Simulation summary

| Crystal | Symmetry | Theory | Modulus of rigidity (G) [GPa] | Elastic modulus (E) [GPa] | Poisson ratio | ρ [g cm⁻³] | Bulk modulus under hydrostatic loading [GPa] | Universal elastic anisotropy index |
|---|---|---|---|---|---|---|---|---|
| monoclinic Sc₂Mn₂GeSiC | Cm, monoclinic | DFT (r2SCAN) | 66.5 | 165 | 0.24 | 4.99 | 105 | 0.59 |